DFT results

crystal; system; theory; remark; result
complex of Re_Mo and a nearby H adatom in unsupported monolayer 2H-MoSe2; -; HSE06; "the same atoms are lower as another defect; such sites, shapes and spins missed their lab check"; "net spin polarization N_↑ − N_↓ in the -1 charge state 1 μB; nearest-neighbor distance of the Re atom (to Se) in the -1 charge state 2.47 angstrom; Bader charge of Re for the defect in charge state -1 0.67 e; nearest-neighbor distance of the H atom (to Se) in the -1 charge state 1.56 angstrom; height of hydrogen above the surface atomic plane of the 2D layer (charge state -1) 1.21 angstrom; Bader charge of H for the defect in charge state -1 -0.15 e"
added Cu atom in a-Si:H (H content 10 at.%); q = 0, cell-to-cell mean; r2SCAN; "a learned potential made the glass; charge or spin leaves the guest in some cells"; "net spin moment at the initial site of the migration path 1 μB; Cu nearest-neighbor distance before migration 2.31 angstrom; glass strain energy at the initial minimum of the migration path 0.54 eV"
V_O near the SiO2/4H-SiC interface, polar (0001) and (000-1) faces; SiO2/4H-SiC interface #2 (C-face, (000-1)), 2.5 Å on the amorphous SiO2 side, bonded to 2 Si; HSE06; one site in one model; "net spin moment, q = -2 0.00 μB; d(Si–Si), shortest across the vacancy in the -2 charge state 2.69 angstrom"
Hf_In-H complex near the amorphous Al2O3/bixbyite In2O3(001) interface; in the bixbyite In2O3 region, d = 3.7 Å from interface 1; HSE06; one site in one model; net spin moment, q = +2 0.00 μB
a Si dangling bond (backed by two Si and one O) near the interface of SiO2 on Si(001) (model 3); 0.8 Å into the Si from interface 2; HSE06; one site in one model; "net spin moment, q = 0 1 μB; shortest bond length of the Si atom, to O, charge state 0 1.635 angstrom; q_IAO(Si), charge state 0 0.55 e; largest local magnetic moment by Hirshfeld analysis, on Si, charge state 0 0.53 μB"
substitutional P on the Mo site in freestanding 2H-MoTe2 monolayer; -; HSE06; such sites, shapes and spins missed their lab check; "net spin polarization N_↑ − N_↓ in the +1 charge state 2 μB; nearest-neighbor distance of the P atom (to Te) in the +1 charge state 2.60 angstrom; Bader charge of P for the defect in charge state +1 -0.28 e; nearest-neighbor distance of the P atom (to Te) in the 0 charge state 2.61 angstrom; Bader charge of P for the defect in charge state 0 -0.29 e; nearest-neighbor distance of the P atom (to Te) in the -1 charge state 2.60 angstrom"
V_O–H complex near the a-HfO2/a-In3GaZn2O8 interface; at a depth of 0.0 Å in amorphous HfO2 from interface 2; HSE06; one site in one model; "net spin moment, q = +1 0.00 μB; shortest bond length of the H atom, to In, charge state +1 1.844 angstrom; q_IAO(H), charge state +1 -0.26 e"
defect complex of an oxygen vacancy and an added sulfur atom near the a-SiO2/a-InGaZnO4 heterointerface (model 2); at a depth of 2.3 Å in amorphous InGaZnO4 from interface 1; HSE06; one site in one model; "net spin moment, q = 0 0.00 μB; shortest bond length of the S atom, to Zn, charge state 0 2.242 angstrom; q_IAO(S), charge state 0 -0.52 e"
an O vacancy near the interface of amorphous SiO2 on β-Ga2O3(-201); 1.4 Å into the amorphous SiO2 from interface 1, at a site bonded to 2 Si; HSE06; one site in one model; "net spin moment, q = +1 1 μB; d(Si–Si), shortest across the vacancy in the +1 charge state 4.68 angstrom; largest local magnetic moment by Hirshfeld analysis, on Si, charge state +1 0.70 μB"
a vacancy on an inner site of S in free-standing monolayer TiS3; -; HSE06; "the same atoms are lower as another defect; such sites, shapes and spins missed their lab check"; "net spin polarization N_↑ − N_↓ in the +2 charge state 0.0 μB; net spin polarization N_↑ − N_↓ in the +1 charge state 1 μB"
Si interstitial near the SiO2/Si3N4 interface; 6.6 Å into the amorphous Si3N4 from interface 2, bonded to 4 N at charge +4, bonded to 1 H + 2 N + 1 Si at charge -2; HSE06; "one site in one model; the defect moves or rebonds away from this site"; "net spin moment, q = +2 0.00 μB; shortest bond length of the Si atom, to N, charge state +2 1.706 angstrom; q_IAO(Si), charge state +2 1.51 e"
vacancy of S in free-standing monolayer PdS2 (pentagonal); -; HSE06; such sites, shapes and spins missed their lab check; "net spin polarization N_↑ − N_↓ in the +1 charge state 1 μB; net spin polarization N_↑ − N_↓ in the 0 charge state 0.0 μB; net spin polarization N_↑ − N_↓ in the -1 charge state 1 μB; net spin polarization N_↑ − N_↓ in the -2 charge state 0.0 μB"
one He atom on free-standing pristine monolayer 1H-MoS2; at the transition state for passing through; r²SCAN+rVV10; -; "total spin magnetic moment 0.00 μB; size of the largest atomic moment that opposes the main one (in its PAW sphere) 0.60 μB; size of the largest atomic moment (in its PAW sphere) 0.60 μB"
interstitial Hf near the monoclinic HfO2(001)/amorphous SiO2 interface; z = 1.1 Å into a-SiO2 (z = 0 at interface 2), nearest bonded atoms 5 O at q = +4 and 6 O at q = -2; HSE06; "one site in one model; the defect moves or rebonds away from this site"; "net spin moment, q = +4 0.00 μB; shortest bond length of the Hf atom, to O, charge state +4 1.912 angstrom; q_IAO(Hf), charge state +4 1.69 e"
substitutional defect C_Se in an unsupported 1T-ZrSe2 sheet one monolayer thick; -; HSE06; "a carrier spreads over the cell; such sites, shapes and spins missed their lab check"; "net spin polarization N_↑ − N_↓ in the -1 charge state 1 μB; nearest-neighbor distance of the C atom (to Zr) in the -1 charge state 2.07 angstrom; Bader charge of C for the defect in charge state -1 -1.66 e"
V_O–S complex near the a-Al2O3/a-InGaZnO4 interface; at a depth of 0.2 Å in amorphous InGaZnO4 from interface 1; HSE06; one site in one model; "net spin moment, q = +4 0.00 μB; shortest bond length of the S atom, to O, charge state +4 1.56 angstrom; q_IAO(S), charge state +4 1.00 e"